With ωB97M-V//ωB97X-D3(BJ), we obtain for the gas-phase reaction MoO2Br2 + Si(OH)(OSiH3)3 → MoO2(OH)Br + SiBr(OSiH3)3 (second reactant: a molecular model of a lone silanol; surface modeled: silica) an Eckart tunnelling factor κ at 100 °C for the highest TS of 1, an Eckart tunnelling factor κ at 200 °C for the highest TS of 1, an Eckart tunnelling factor κ at 300 °C for the highest TS of 1 and an Eckart tunnelling factor κ at 400 °C for the highest TS of 1.
Calculations on the metal with the most spin at an O vacancy (charge +1) in am-In₂O₃ with HSE06 on r2SCAN geometries (remark: not checked against measurements; a learned potential made the glass; this method's Ga and In couplings were 30 to 70% too small in two measured radicals; the isotropic part lacks core polarization; such forms are almost never the stable ones; most sites may ionize in a larger cell) yield an isotropic ¹¹⁵In hyperfine coupling (mean over 6 sites where that is In) of 2656 MHz, an isotropic ¹¹⁵In HFCC (minimum over 6 sites with In as that atom) of 1871 MHz, a Fermi-contact term of the ¹¹⁵In hyperfine interaction (highest value among 6 sites where that atom is In) of 3754 MHz and a scatter (1σ) of the isotropic ¹¹⁵In hyperfine coupling (over 6 sites where that is In) of 810 MHz.
Calculations on the intermediate in the aqueous oxidation of the Si-Si bond of Si(SiH3)2F-SiH3 (a cluster model of silicon) by peracetic acid (3 further explicit waters, etchant at 1 mol/L, multistep oxidation; at this point: adduct) with ωB97M-V/SMD//B3LYP-D4 yield a Si-Si Wiberg bond order (bond to the leaving group) of 0.93, a partial charge on the central Si from IAO population analysis of 0.59 e, an IAO charge on the leaving Si of 0.36 e and a WBI(Si–O, new bond) of 0.38.
Calculations on dissociative ionization of gaseous Rh(PF₃)₃ by electron impact to give Rh(PF₃)₂ + PF₃⁺ + 2 e⁻ with r2SCAN-D4//ωB97X-D3(BJ) (remark: not checked against measurements) yield a thermodynamic energy threshold E_thr at 0 K of 12.54 eV.